Computed values

compound	symmetry	case	method	principal ¹⁴N hyperfine value (smallest in size) [MHz]	principal ¹⁴N hyperfine value (middle in size) [MHz]	principal ¹⁴N hyperfine value (largest in size) [MHz]	core-polarization part of the isotropic ¹⁴N hyperfine coupling [MHz]
wurtzite AlN	P63mc	Ge on Al's site next to a vacancy of N, charge -3, spin 1/2, about Cs symmetry, nucleus: N with 4 Al at 1.88 to 1.92 Å, 3.76 Å from the atom with the most spin, mean of 2 alike	HSE06	9.55	9.63	14.5	-1.39